DFT results

Q: What does HISS give for Y3Co2In3 in P-62m?
A: The calculated band gap is 0.00 eV.

Q: What does HSE12s give for RbAgC₂ in P4₂/mmc?
A: The calculated band gap is 3.81 eV.

Measurements on unstrained TiIr (phase not stated) find a band gap of 0 eV (a metal, no gap).
Q: What does hybrid DFT (HSE06) give for L10 TiIr (-1.6% strain applied along the [110] axis)?
A: The calculated band gap is 0.00 eV.

Task: estimate the DFT (r2SCAN) result for Ta₃Sc₂S₆ in R32.
Answer: calculated band gap 0.00 eV